DFT results

When a-Ge–Sb–Se (50 at.% Ge, 11 at.% Sb and 39 at.% Se) is calculated with r²SCAN+rVV10 (remark: a learned potential made the glass; its conductivities tend to be high), the Cahill-Pohl minimum thermal conductivity at 300 K is 0.39 W/(m K), the Cahill-Pohl minimum thermal conductivity at high temperature is 0.40 W/(m K), the longitudinal speed of sound is 3.02 km/s and the transverse speed of sound is 1.71 km/s.